formula	case	theory	remark	Br 3d5/2 core-level binding energy (CLBE, from the surface's pre-adsorption vacuum level, aligned to one measured peak) [eV]
hydroxylated monoclinic HfO2(-111), with 2.3 terminal OH and 2.3 bridging OH per nm²	Br atom (bonded to Hf of the surface; accepting 2 H bonds from O) of reacted HBr (split into Br (on Hf) and H (on O)), coverage 0.76 per nm²	HSE06 ΔSCF on r2SCAN+rVV10 geometries	its lab check passed, but had no case like this; other products may be lower	73.75
Si0.5Ge0.5(100)-(2×1), with one H on each dimer atom	Br atom (bonded to Hf; one of 4 alike) of intact adsorbed HfBr4, coverage 0.82 per nm²	r2SCAN ΔSCF on r2SCAN+rVV10 geometries	its lab check passed, but had no case like this; one random arrangement of the alloy	74.39